| crystal | space group | system | functional | remark | isotropic hyperfine coupling constant of ¹⁷⁷Hf [MHz] | axial hyperfine constant b of hafnium-177 with A∥ = a + 2b [MHz] |
|---|---|---|---|---|---|---|
| monoclinic hafnium dioxide | P2_1/c | substitutional molybdenum impurity at the hafnium site (MoHf), charge +1, spin 1/2, about C1 symmetry, nucleus: Hf with 7 O at 2.04 to 2.28 Å, 3.4 Å from the atom with the most spin | r2SCAN on HSE06 geometries | hardly checked against measurements for such a metal; the isotropic part lacks core polarization | 5.88 | 0.58 |